{"formula": "gas-phase dissociative electron attachment e⁻ + SnMe3(NSi2H6) → SnMe3 + NSi2H6⁻", "xc": "r2SCAN-D4//ωB97X-D3(BJ)", "remark": "not checked against measurements", "0 K thermochemical threshold energy [eV]": 0.62}
{"formula": "the gas-phase dissociative electron attachment e⁻ + Ge(vinyl)4 → Ge(vinyl)3⁻ + C2H3", "xc": "B2GP-PLYP-D3(BJ)//ωB97X-D3(BJ)", "remark": "not checked against measurements", "0 K thermochemical threshold energy [eV]": 2.08}
{"formula": "the gas-phase dissociative ionization e⁻ + CHF2CF2CH2F → CHF2CF2CHF + H⁺ + 2 e⁻", "case": "parent molecule: 1,1,2,2,3-pentafluoropropane", "xc": "B2GP-PLYP-D3(BJ)//ωB97X-D3(BJ)", "remark": "this method's mean absolute error is over its lab check's limit", "0 K thermochemical threshold energy [eV]": 17.79}
{"formula": "the gas-phase dissociative ionization e⁻ + CH3OO → O2 + CH3⁺ + 2 e⁻", "case": "parent molecule: methylperoxyl radical", "xc": "CCSD(T)//ωB97X-D3(BJ)", "remark": "not checked against measurements", "0 K thermochemical threshold energy [eV]": 11.10}